We ran GGA-PBEsol on Sn3Ge (C2/c) (-1.2% biaxial strain in the (001) plane) and found that its first-shell Ge bond distance (max.) is 3.088 Å and its perpendicular strain ε⊥ along the (001) normal is 1.169 %.
When ordered NiGe₀.₁₂₅Si₀.₈₇₅ (Cm, No. 8) (-1.6% biaxial strain in the (001) plane) is calculated with r²SCAN, the first-shell Ge bond distance (max.) is 2.689 Å and the perpendicular strain ε⊥ along the (001) normal is 1.431 %.
We ran rev-vdW-DF2 on ordered Sn₀.₇₅Ge₀.₂₅O (C2/m, No. 12) (-1.5% uniaxial strain along [001]) and found that its first-shell Ge bond distance (max.) is 1.975 Å and its mean lateral strain ε_lat is 0.144 %.
We ran GGA-PBEsol on CoNi₃Ge₂Si₂ (Pm, No. 6) (+1.2% biaxial strain in the (001) plane) and found that its first-shell Ge bond distance (max.) is 2.796 Å and its perpendicular strain ε⊥ along the (001) normal is -1.181 %.
We ran GGA-PBEsol on ZnGeCSe (I212121) and found that its first-shell Ge bond distance (max.) is 1.952 Å.
When ordered PtGe₀.₃₇₅Si₀.₆₂₅ (Pm, No. 6) (-0.5% biaxial strain in the (001) plane) is calculated with GGA-PBEsol, the first-shell Ge bond distance (max.) is 2.921 Å and the perpendicular strain ε⊥ along the (001) normal is 0.524 %.
We ran GGA-PBE on ordered CoSi₀.₅Ge₀.₅ (Pmc2₁, No. 26) (-1.6% uniaxial strain along [100]) and found that its first-shell Ge bond distance (max.) is 2.675 Å and its mean lateral strain ε_lat is 0.516 %.
When SnSi₇C₅Ge₃ (Pm, No. 6) (-1.5% biaxial strain in the (010) plane) is calculated with GGA-PBEsol, the first-shell Ge bond distance (max.) is 2.593 Å and the perpendicular strain ε⊥ along the (010) normal is 1.318 %.
We ran GGA-PBE on ordered Sn₀.₃Ge₀.₃Si₀.₄ (Imm2, No. 44) (-0.75% biaxial strain in the (001) plane) and found that its first-shell Ge bond distance (max.) is 2.635 Å and its perpendicular strain ε⊥ along the (001) normal is 0.636 %.
We ran GGA-PBEsol on PdPt₅Ge₃ (Amm2, No. 38) (at 4 GPa) and found that its first-shell Ge bond distance (max.) is 2.713 Å and its volumetric strain is -1.825 %.
When ordered Sn₀.₇₅Ge₀.₂₅O₂ (Immm, No. 71) (+0.5% biaxial strain in the (100) plane) is calculated with r²SCAN, the first-shell Ge bond distance (max.) is 1.978 Å and the perpendicular strain ε⊥ along the (100) normal is -0.331 %.
We ran GGA-PBEsol on ordered TiSi₀.₅Ge₀.₅ (C2/m, No. 12) (-2.4% biaxial strain in the (010) plane) and found that its first-shell Ge bond distance (max.) is 2.987 Å and its perpendicular strain ε⊥ along the (010) normal is 2.421 %.
When ZrTiSiGe (Pm, No. 6) (at 12 GPa) is calculated with GGA-PBEsol, the first-shell Ge bond distance (max.) is 3.188 Å and the volumetric strain is -7.987 %.
We ran r²SCAN on orthorhombic dicalcium germanide and found that its first-shell Ge bond distance (max.) is 3.580 Å.
We ran r²SCAN on ordered Sn₀.₂₅Ge₀.₇₅S (C2/m, No. 12) (-2% biaxial strain in the (001) plane) and found that its first-shell Ge bond distance (max.) is 3.079 Å and its perpendicular strain ε⊥ along the (001) normal is 1.281 %.
We ran GGA-PBEsol on SnGe₅ (Imm2, No. 44) (+1.6% biaxial strain in the (100) plane) and found that its first-shell Ge bond distance (max.) is 2.671 Å and its perpendicular strain ε⊥ along the (100) normal is -0.837 %.
When Sn₂Ge₃SSe₄ (Cm, No. 8) (+1% biaxial strain in the (001) plane) is calculated with r²SCAN, the first-shell Ge bond distance (max.) is 3.446 Å and the perpendicular strain ε⊥ along the (001) normal is -0.739 %.
When Ni4SiGe3 (Pm) (+0.5% uniaxial strain along [100]) is calculated with GGA-PBE, the first-shell Ge bond distance (max.) is 2.843 Å and the mean lateral strain ε_lat is -0.174 %.
We ran GGA-PBEsol on PdNiGeSi (Pmn2₁, No. 31) (-0.8% biaxial strain in the (001) plane) and found that its first-shell Ge bond distance (max.) is 2.772 Å and its perpendicular strain ε⊥ along the (001) normal is 0.868 %.
When IrPtGeSi (Pm, No. 6) (+1% biaxial strain in the (010) plane) is calculated with GGA-PBE, the first-shell Ge bond distance (max.) is 2.960 Å and the perpendicular strain ε⊥ along the (010) normal is -1.029 %.
We ran GGA-PBE on CoNiGeSi (P21) (-0.5% biaxial strain in the (100) plane) and found that its first-shell Ge bond distance (max.) is 2.890 Å and its perpendicular strain ε⊥ along the (100) normal is 0.509 %.
When IrNi₃GeSi₃ (Pm, No. 6) (-1.5% biaxial strain in the (001) plane) is calculated with GGA-PBEsol, the first-shell Ge bond distance (max.) is 2.716 Å and the perpendicular strain ε⊥ along the (001) normal is 1.585 %.
We ran GGA-PBE on GeSi₂N₄ (P2₁/m, No. 11) (+2% biaxial strain in the (001) plane) and found that its first-shell Ge bond distance (max.) is 1.881 Å and its perpendicular strain ε⊥ along the (001) normal is -1.446 %.
When ordered NiGe₀.₅Si₀.₅ (Pmn2₁, No. 31) (-1.5% biaxial strain in the (001) plane) is calculated with GGA-PBE, the first-shell Ge bond distance (max.) is 2.738 Å and the perpendicular strain ε⊥ along the (001) normal is 1.815 %.